When the reaction Si-CH3 + H2 → Si-H + CH4 of one molecule with one Si-CH3 bond in porous low-k organosilicate glass (SiCOH) with two methyl groups per three Si atoms (simulated as Si27C18O45H54) (final state of the reaction at one representative bond, initial d(Si–C) = 1.83 Å, attacked Si bound to 3 O + 1 C, leaving C to 3 H + 1 Si, initial angles to the bond at C = 110°, 110°, 112°) is calculated with r2SCAN+rVV10 (remark: the glass is a bond-switching model), the Bader atomic charge Q of the attacked silicon centre is 3.13 e and the net Bader charge on the reacting molecule's attacking H is -0.66 e.

We ran r2SCAN on an O atom (bonded to 1 In and 2 Ga; 3.95 Å from the defect) at interstitial H (charge +1; as a hydroxyl; nearest metals Ga at 2.4 Å, In at 2.7 Å, In at 2.8 Å, Ga at 3.1 Å and Ga at 3.3 Å) in amorphous oxide of In and Ga in the atomic ratio 1:1 (remark: not checked against measurements; a learned potential made the glass; without the cell's charged background, about 0.2 eV higher per unit of positive charge; with the core hole its sign may differ) and found that its O 1s binding energy shift in the initial-state approximation, relative to the O mean in the pristine film is 0.25 eV and its O 1s binding energy shift without final-state effects, relative to the same atom in the absence of the defect is -0.10 eV.

We ran DD-RSH-CAM on a substitutional erbium dopant in cubic carbon (space group Fd3̄m, #227) and found that its d_min(Er–C), q = +2 is 1.91 Å, its Er dopant offset from the lattice site at q = +2 is 0.39 Å, its d_min(Er–C), q = +1 is 1.88 Å, its Er dopant offset from the lattice site at q = +1 is 0.44 Å, its d_min(Er–C), q = 0 is 1.92 Å and its Er dopant offset from the lattice site at q = 0 is 0.31 Å.

We ran DD-PBE0 on HSE06 geometries on a Ta interstitial (Ta_i) in c-silicon (charge +2, spin 3/2, about Td symmetry, nucleus: Ta with 10 Si at 2.49 to 2.79 Å, part of the defect and with the most spin) (remark: transition-metal guests' couplings missed their lab check; sensitive to the k-mesh; the orbital term is left out, and may be large; the isotropic part lacks core polarization) and found that its ¹⁸¹Ta anisotropic hyperfine parameter b (A∥ = a + 2b) is 0.00 MHz.

We ran PBE0-D3(BJ)//ωB97X-D3(BJ) on the gas-phase DEA reaction CoF2Cl + e⁻ → CoFCl⁻ + F (remark: not checked against measurements) and found that its thermodynamic threshold energy at 0 K is 0.83 eV.

When a Hf atom (in HfI4; bonded to 4 I, and to O of the surface) of reacted HfI4 (inserted into a surface Si-O bond) on dehydrated a-SiO2 surface carrying free OH groups (1.4 per nm²) alongside strained, exposed Si atoms (adsorbate coverage of 0.69 per nm²) is calculated with r2SCAN+rVV10 (remark: one small patch, and a learned potential made the glass; the surface is metastable, as it has a lower form; other products may be lower), the d_min(Hf–I) is 2.71 Å, the distance from Hf to its farthest bonded I neighbor is 3.10 Å, the adsorbate–surface Hf–O bond length is 1.94 Å and the height above the topmost non-hydrogen atom of the adsorbate-free surface is 1.7 Å.

When the reaction pyrrole → C4H4N* + H* (by C-H scission) on clean (110) facet of Mo (in-plane cell area 1.12 nm², pressure of the gas 10 Pa) is calculated with transition-state theory on rev-vdW-DF2//r2SCAN+rVV10 (remark: this method missed its lab check on sticking probabilities; assumes that the H is carried off), the log10 of the net turnover frequency in s⁻¹ at 150 °C, neglecting competing reactions is 4.4, the log10 of the net turnover frequency in s⁻¹ at 250 °C, neglecting competing reactions is 4.4, the log10 of the net turnover frequency in s⁻¹ at 350 °C, neglecting competing reactions is 4.4 and the log10 of the net turnover frequency in s⁻¹ at 450 °C, neglecting competing reactions is 4.4.

When dissociative electron capture by gaseous NiCl2(PH3) to give NiCl(PH3) + Cl⁻ is calculated with B2GP-PLYP-D3(BJ)//ωB97X-D3(BJ) (remark: not checked against measurements), the thermodynamic threshold energy at 0 K is -1.28 eV.

We ran r2SCAN+rVV10 on the reaction Si-O + H2O → Si-OH + H-O of one molecule with one Si-O bond in non-crystalline Hf2Si2O5N2 (at one Si–O–Si bridge of 132° chosen for a low-energy transition state and product, scissile bond 1.62 Å, 3 O and 1 N around the attacked Si, 2 Si around the leaving O) (remark: a learned potential made the glass) and found that its calculated E_g (Γ point, unreacted cell without the molecule) is 3.14 eV, its calculated E_g (supercell, Γ, pre-reaction complex) is 3.42 eV, its calculated zone-centre energy gap of the cell at the reaction's saddle point is 3.42 eV and its calculated zone-center band gap of the reacted supercell is 3.48 eV.

When a surface Si atom (bonded to Si and 2 Ge, and to I of the adsorbate; 0.6 Å below the adsorbate-free surface's top heavy atom) beside reacted SiH2I2 (split into H2ISi (on Ge and Si) and I (on Si)) on uncovered (100) face of Si0.5Ge0.5, reconstructed into asymmetric dimers with primitive (2×2) periodicity (adsorbate coverage of 0.82 per nm²) is calculated with r2SCAN ΔSCF on r2SCAN+rVV10 geometries (remark: its lab check passed, but had no case like this; one random arrangement of the alloy; other products may be lower), the Si 2p3/2 binding energy (referenced to the vacuum level of the adsorbate-free surface, calibrated to one measured line) is 104.76 eV, the Si 2p3/2 core-level shift with respect to the substrate line is 0.55 eV, the Si 2p3/2 CLS in the initial-state approximation, relative to the substrate peak is 0.57 eV and the Si 2p3/2 final-state shift vs. the substrate line is -0.02 eV.

We ran HSE06 ΔSCF on r2SCAN+rVV10 geometries on a surface Si atom (bonded to 3 N, and to N of the adsorbate; 0.3 Å below the adsorbate-free surface's top heavy atom) beside intact adsorbed pyridine on clean β-Si3N4(0001) slab (adsorbate coverage of 0.67 per nm²) (remark: its lab check passed, but had no case like this; the surface is metastable, as it has a lower form) and found that its Si 2p3/2 binding energy (referenced to the vacuum level of the adsorbate-free surface, calibrated to one measured line) is 107.38 eV and its Si 2p3/2 core-level shift with respect to the substrate line is 0.56 eV.

We ran HSE06 on r2SCAN geometries on an O atom (neighbours Ga at 1.81 Å (which has 4 O), Ga at 1.85 Å (3 O), Ga at 1.92 Å (5 O); 3.21 Å from the defect) at an O vacancy (charge +1; the missing O was bonded to 2 Ga and 2 Zn; nearest metals Ga at 1.7 Å, Zn at 2.0 Å, Ga at 2.5 Å, Zn at 2.7 Å and Zn at 2.9 Å) in amorphous oxide of Ga and Zn in the atomic ratio 1:1 (remark: not checked against measurements; a learned potential made the glass; this form is never the stable one in HSE06) and found that its one-third of the trace of the ¹⁷O hyperfine tensor is -26.9 MHz, its smallest-magnitude principal component of the oxygen-17 hyperfine interaction is -17.5 MHz, its intermediate-magnitude principal component of the oxygen-17 hyperfine interaction is -17.8 MHz and its principal ¹⁷O hyperfine coupling constant of largest magnitude is -45.2 MHz.

When the reaction of [SiF3(OH)3]²⁻ with HF in water to give [SiF4(OH)2]²⁻ and H2O is calculated with ωB97M-V/C-PCM//B3LYP-D4 with no outer waters (remark: not checked against measurements, and ωB97M-V/SMD's mean absolute error on binding constants is 8.1 log units), the log_10 K (25 °C) is 12.6.

When an O atom (bonded to 4 In; 3.08 Å from the defect) at an O vacancy holding one H (charge +1; as H on metal; the missing O was bonded to 4 In; nearest metals In at 2.1 Å, In at 2.2 Å, In at 2.6 Å, In at 3.0 Å and In at 3.5 Å) in amorphous In-Zn oxide (In:Zn = 2:1) is calculated with LAK on r2SCAN geometries (remark: such values missed their lab check; a learned potential made the glass), the oxygen-17 quadrupolar coupling C_Q is 1.52 MHz.

When gaseous MgCl(SMe) (name: chloro(methanethiolato)magnesium) is calculated with binary-encounter-Bethe (BEB) theory on Hartree-Fock orbitals with an ωB97M-V threshold (remark: not checked against measurements), the electron-impact TICS at 70 eV is 12.6 Å², the electron-impact TICS at 100 eV is 11.8 Å², the electron-impact TICS at 200 eV is 8.85 Å², the electron-impact TICS at 500 eV is 4.97 Å² and the electron-impact TICS at 1000 eV is 2.95 Å².

We ran HSE06 on N substituting for O neighboring Cu substituting for Zn (N_O–Cu_Zn) in wurtzite zinc oxide (charge +2, spin 1, about Cs symmetry, nucleus: O with 4 Zn at 1.92 to 2.02 Å, 3.93 Å from the atom with the most spin) (remark: rough, as it's sensitive to the k-mesh) and found that its ¹⁷O HFC principal value A_ii (lowest in magnitude) is -0.96 MHz, its ¹⁷O HFC principal value A_ii (second largest in magnitude) is -1.04 MHz, its ¹⁷O principal hyperfine coupling constant (largest in magnitude) is -1.97 MHz and its core-polarization contribution to the ¹⁷O isotropic hyperfine coupling constant is 0.01 MHz.